First-principles data

compound, space group, theory, highest polar longitudinal frequency [cm-1]
tetragonal GdZnAsO, P4/nmm, r2SCAN and HSE06, 547